Calculated properties

* Ca1 Cu2 Se4 Si1 in I$\bar{4}$2m, no. 121: TASK hole conductivity effective mass (directional harmonic mean) 0.813 m0
* At4 Cl3 F1 Mg4 in I$\bar{4}$2m, no. 121: r²SCAN+D3(BJ) hole conductivity effective mass (directional harmonic mean) 1.066 m0
* La1 Na1 Nb1 O6 Sc1 in R3, no. 146: EV93 hole conductivity effective mass (directional harmonic mean) 2.287 m0
* CsBaHgSb in F-43m: LDA hole conductivity effective mass (directional harmonic mean) 0.311 m0
* Bi2 Na1 O6 Sc1 in R3, no. 146: r²SCAN+D3(BJ) hole conductivity effective mass (directional harmonic mean) 1.704 m0
* CdThBr6 in C2/m: r²SCAN+D3(BJ) hole conductivity effective mass (directional harmonic mean) 1.748 m0
* Au1 Ga1 Se4 Si1 in I$\bar{4}$, no. 82: TASK hole conductivity effective mass (directional harmonic mean) 1.426 m0
* Cd1 F6 Si1 in R$\bar{3}$, no. 148: r²SCAN+D3(BJ)-ATM (remark: doubtful) hole conductivity effective mass (directional harmonic mean) 2.582 m0